{"compound": "ZrAt2Cl", "space_group": "Cmcm, no. 63", "method": "r2SCAN+rVV10", "shortest Zr–Cl distance [Å]": 2.54, "shortest Zr–At distance [Å]": 3.01}
{"compound": "PtRhCa2Ge4", "space_group": "Amm2, no. 38", "method": "r2SCAN", "shortest Rh–Ge distance [Å]": 2.54, "shortest Pt–Ge distance [Å]": 2.58, "shortest Ca–Pt distance [Å]": 2.96, "shortest Ca–Rh distance [Å]": 2.96}
{"compound": "InCoLa", "space_group": "C2/m, no. 12", "method": "r2SCAN", "shortest La–Co distance [Å]": 2.37, "shortest Co–In distance [Å]": 2.68}
{"compound": "C20H22CdN8O6", "space_group": "P-1, no. 2", "method": "r2SCAN+rVV10", "shortest C–H distance [Å]": 1.08, "shortest C–N distance [Å]": 1.17, "shortest O–N distance [Å]": 1.23, "shortest C–O distance [Å]": 1.25, "shortest Cd–N distance [Å]": 2.26}
{"compound": "ScNiF6", "space_group": "R-3, no. 148", "method": "r2SCAN+U", "shortest Ni–F distance [Å]": 1.89, "shortest Sc–F distance [Å]": 2.02}
{"compound": "Sc2Zn5Ba3O11", "space_group": "F-43m, no. 216", "method": "r2SCAN", "shortest Zn–O distance [Å]": 1.92, "shortest Sc–O distance [Å]": 2.13, "shortest Ba–O distance [Å]": 2.74}
{"compound": "Rh8Mo", "space_group": "I4/mmm, no. 139", "method": "r2SCAN", "nearest-neighbour Rh–Rh distance [Å]": 2.63, "shortest Mo–Rh distance [Å]": 2.66}
{"compound": "BiCeSe2F2", "space_group": "R-3m, no. 166", "method": "r2SCAN", "shortest Ce–F distance [Å]": 2.45, "shortest Bi–Se distance [Å]": 2.93}